crystal & symmetry & system & method & remark & γ_surf [J m⁻²] \\
\hline
CaNd2Os3Si9 & I4mm & (114) surface & DFT-r2SCAN & - & 1.5 \\
beta-P4S3I2 & - & (031) face & r²SCAN+rVV10 & - & 0.2 \\
K2PbSnCl6 & P2_1/c, No. 14 & (210) face & r²SCAN+rVV10 & - & 0.3 \\
MoTeSe & P-6m2, No. 187 & (10-11) face & r²SCAN+rVV10 & may be polar & 1.0 \\
NaMnZnIn14As16 & C2, No. 5 & (101) face & DFT-r2SCAN & - & 0.5 \\
Ca2Pd3Ag14 & R-3m, No. 166 & (11-20) face & DFT-r2SCAN & - & 1.0 \\
Zr5Al13Ge2 & I-4 & (123) surface & DFT-r2SCAN & - & 1.4 \\
Si3As2H6 & I2_13, No. 199 & (110) face & DFT-r2SCAN & may be polar & 0.3 \\